Computed values

With DFT-HSE06, we obtain for Ga1 K2 O5 Rb1 (Cmc21) a calculated band gap of 4.3 eV.
With DFT-r2SCAN, we obtain for nickel(II) titanate (NiTiO3) (Imm2) a calculated band gap of 1.6 eV.
With DD-RSH-CAM with spin-orbit coupling, we obtain for Bi5 Cl4 I4 La3 O8 (Cmm2) a calculated band gap of 3.2 eV.
Calculations on B1 H1 P1 (R3m) with DFT-r2SCAN yield a calculated band gap of 2.2 eV.
Calculations on K2 O4 Zr1 (C2/c) with DFT-HSE06 yield a calculated band gap of 5.4 eV.
With DFT-HSE06, we obtain for molybdenum dinitride (MoN2) (P-6m2) a calculated band gap of 1.2 eV.
With DFT-HSE06, we obtain for Hf1 O6 Ti2 (I41/amd) a calculated band gap of 3.7 eV.
With HSEsol, we obtain for C1 Hg26 S26 Si1 (R3m) a calculated band gap of 0.5 eV.
With DFT-HSE06, we obtain for Ba16 O1 Se15 (Im-3m) a calculated band gap of 2.8 eV.
Calculations on Cu1 In2 Pt2 Sb1 Zr3 (I-4m2) with DFT-HSE06 yield a calculated band gap of 0.5 eV.
With DFT-HSE06, we obtain for Ag2BeGeS4 (Pmn21) a calculated band gap of 2.1 eV.
With GW (G0W0@r2SCAN), we obtain for Al4 As5 Ga1 (I-4) (start: r²SCAN) a calculated band gap of 2.4 eV.
With DFT-r2SCAN, we obtain for gallium niobate (GaNbO4) (C2/m) a calculated band gap of 4.0 eV.
Calculations on Nb1 O10 V3 (P21) with DFT-HSE06 yield a calculated band gap of 3.0 eV.
Calculations on Hg2OCl2 (P21/c) with DFT-HSE06 yield a calculated band gap of 2.0 eV.
With DFT-r2SCAN, we obtain for Cs1 O6 Ti3 (Cm) a calculated band gap of 0.1 eV.
Calculations on Ac1 Al1 P2 (Pnma) with DFT-HSE06 yield a calculated band gap of 0.4 eV.
With r2SCAN+rVV10, we obtain for Na3Pr2YO6 (Fddd) (remark: 4f levels left out) a calculated band gap of 4.3 eV.
Calculations on Ca1 O6 Sr1 Ti2 (R3) with DFT-HSE06 yield a calculated band gap of 4.1 eV.
Calculations on Ga1 I1 Te1 (Pnnm) with DFT-r2SCAN yield a calculated band gap of 1.9 eV.
Calculations on Li3Ti3V5Co8Si8 (R3m) with TASK yield a calculated band gap of 1.0 eV.
With r2SCAN+rVV10, we obtain for Ag10 Te1 (P-3) a calculated band gap of 0.0 eV.
With DFT-r2SCAN, we obtain for N9 Sc5 Zn6 (P-3m1) a calculated band gap of 0.3 eV.
With r2SCAN+U, we obtain for B1 Nb1 Ni2 O6 (Pnma) a calculated band gap of 3.3 eV.